Compound & Symmetry & Functional & Result \\
\hline
TiFePd$_{14}$ & P4/mmm, tetragonal & DFT-r2SCAN & DOS(E$_F$) 0.84 per eV per atom \\
Ti3ON3 & I-43m & DFT-r2SCAN & DOS(E$_F$) 0.20 per eV per atom \\
La$_4$CuAg$_3$ & P4/mmm, tetragonal & DFT-r2SCAN & volume 27 Å^3/atom \\
La$_2$PdAu$_3$Ge$_4$ & P$\bar{4}$m2, tetragonal & DFT-r2SCAN & average Bader charge of La 1.65 e; average Bader charge of Pd -0.59 e; average Bader charge of Au -0.97 e; average Bader charge of Ge 0.05 e \\